DFT results

At the r2SCANh level, LiNbO2 (P63/mmc) (-2% uniaxial strain along [11-20]) shows a calculated minimum direct energy gap of 2.252 eV. At the SCAN+rVV10 level, cubic NiCu$_{3}$ intermetallic (Pm$\bar{3}$m) (on the lattice of PtCu3) shows a net spin moment of 0.00 Bohr magnetons per atom. According to GGA-PBEsol, monoclinic barium strontium bismuth sulfide BaSrBi$_{2}$S$_{5}$ (Cm) has a polycrystalline longitudinal elastic wave velocity v$_{l}$ of 3.881 km/s, a polycrystalline shear wave velocity of 1.916 km/s and a θ$_{D}$ from the mean sound velocity of 209.4 K. According to GGA-PBEsol, tetragonal Ti$_{4}$RhPd intermetallic (P4/mmm) (-3% biaxial strain in the (001) plane) has a cell volume per atom of 15.0 Å3/atom. According to CAM-B3LYP, triclinic cesium tin gallium fluoride CsSnGaF$_{6}$ (P1) has a cell volume per atom of 19.0 Å3/atom. At the r2SCAN+D3(BJ) level, trigonal TiZr$_{2}$S$_{3}$Se$_{3}$ (P3m1) shows a cell volume per atom of 22.9 Å3/atom. According to r2SCAN+D4, rhombohedral Rb$_{3}$TeO$_{3}$F$_{3}$ (R3) has a cell volume per atom of 18.8 Å3/atom. According to GGA-PBEsol, cubic hafnium silicide HfSi$_{7}$ (Fm$\bar{3}$m) has a bulk modulus B$_{0}$ of 113 GPa.